{"formula": "K2AgAlAs2", "sg": "Ibam", "xc": "HSE06 hybrid DFT", "calculated bandgap [eV]": 1.47}